(1-102) face of alpha-phase Al$_{2}$O$_{3}$, hydroxylated to 4.1 terminally bound and 4.1 bridge-bonded OH per nm² / HSE06 ΔSCF on r2SCAN+rVV10 geometries / core-level O 1s binding energy (interior line, about 6 Å deep, from the vacuum level, calibrated to one measured line): 535.76 eV
amorphous InGaZnO$_{4}$ surface at a coverage of 6.9 OH per nm², surface O atom (bonded to H and In, and to Al of the adsorbate; 0.4 Å above the adsorbate-free surface's top heavy atom) beside the adsorbed product of the step O-AlMeCl* + H2O → O-AlCl(OH)* + CH4 (earlier: AlMe2Cl monomer binds at O-H and loses Me as CH4), surface concentration Γ = 0.86 nm⁻² / HSE06 ΔSCF on r2SCAN+rVV10 geometries (remark: its lab check passed, but had no case like this; one small patch, and a learned potential made the glass; the surface is metastable, as it has a lower form; the product may have lower forms) / core-level O 1s binding energy (from the vacuum level of the adsorbate-free surface, calibrated to one measured line): 537.86 eV / core-level O 1s binding-energy shift (relative to the substrate's own line): 3.33 eV
bare anatase TiO2(101), surface O atom (bonded to 2 Ti, and to Si of the adsorbate; 0.2 Å above the adsorbate-free surface's top heavy atom) beside the adsorbed product of the step SiMe3(NMe2) → SiMe3* + NMe2*, coverage 0.86 per nm² / r2SCAN ΔSCF on r2SCAN+rVV10 geometries (remark: its lab check passed, but had no case like this; the product may have lower forms) / core-level O 1s binding energy (from the vacuum level of the adsorbate-free surface, calibrated to one measured line): 536.48 eV / core-level O 1s binding-energy shift (relative to the substrate's own line): 0.90 eV / initial-state part of the O 1s shift (relative to the substrate's own line): 0.14 eV / final-state (screening) part of the O 1s shift (relative to the substrate's own line): 0.76 eV
bare Ru(0001), O atom (in CH2O; bonded to C, and to 2 Ru of the surface) of the adsorbed product of the step OMe* → H2C=O* + H* (earlier: OMe is adsorbed alone), coverage 0.99 per nm² / PBEsol ΔSCF on r2SCAN+rVV10 geometries (remark: the product may have lower forms) / core-level O 1s binding energy (from the Fermi level, calibrated to one measured line): 530.88 eV
(101)-oriented α-cristobalite SiO$_{2}$ with a single-silanol surface concentration of 4.9 × 10¹⁴ cm⁻², surface O atom (bonded to Si, and to Si of the adsorbate; 0.3 Å below the adsorbate-free surface's top heavy atom) beside the adsorbed product of the step O-SiMe3* + SiH2Cl2 → O-SiH2Cl* + SiMe3Cl (earlier: SiMe3(NMe2) binds at O-H and loses NMe2 as HNMe2), surface concentration Γ = 0.61 nm⁻² / HSE06 ΔSCF on r2SCAN+rVV10 geometries (remark: its lab check passed, but had no case like this; the product may have lower forms) / core-level O 1s binding energy (from the vacuum level of the adsorbate-free surface, calibrated to one measured line): 538.17 eV / core-level O 1s binding-energy shift (relative to the substrate's own line): 0.21 eV
hydroxylated m-HfO$_{2}$(-111) with terminal and bridging OH coverages of 2.3 and 2.3 nm⁻², O atom (in C6H17HfN2O; bonded to H and Hf, and to Hf of the surface) of the adsorbed product of the step O-Hf(NEtMe)3* + H2O → O-Hf(NEtMe)2(OH)* + HNEtMe (earlier: Hf(NEtMe)4 binds at O-H and loses NEtMe as HNEtMe), surface concentration Γ = 0.76 nm⁻² / PBEsol ΔSCF on r2SCAN+rVV10 geometries (remark: its lab check passed, but had no case like this; the product may have lower forms) / core-level O 1s binding energy (from the vacuum level of the adsorbate-free surface, calibrated to one measured line): 537.29 eV / core-level O 1s binding-energy shift (relative to the substrate's own line): 1.95 eV
monoclinic HfO$_{2}$(010) sandwiched between TiN(001) electrodes with an excess of 7.5 O atoms/nm², O atom (bonded to 3 Hf at 2.04 to 2.11 Å; 2.5 Å from the defect's centre; 4.0 Å into the monoclinic HfO2(010) from the electrode's outer plane) at F on O's site (1.6 Å into the monoclinic HfO2(010) from the electrode's outer plane) in a stack / PBEsol ΔSCF on r2SCAN geometries (remark: atoms' shifts narrowly missed their lab check; one small model of the interface; the oxide's binding energies are probably too high) / core-level O 1s binding energy (from the Fermi level, calibrated to one measured line): 530.75 eV
amorphous Si$_{3}$N$_{4}$ bearing 4.3 NH$_{2}$ groups and 4.3 NH groups per square nanometer, O atom (bonded to 2 O) of intact adsorbed O3, surface concentration Γ = 0.86 nm⁻² / HSE06 ΔSCF on r2SCAN+rVV10 geometries (remark: its lab check passed, but had no case like this; one small patch, and a learned potential made the glass; the surface is metastable, as it has a lower form; at best metastable, as a reacted form is lower; less sure, as electrons probably drifted into a level that the hole pulls down) / core-level O 1s binding energy (from the vacuum level of the adsorbate-free surface, calibrated to one measured line): 538.13 eV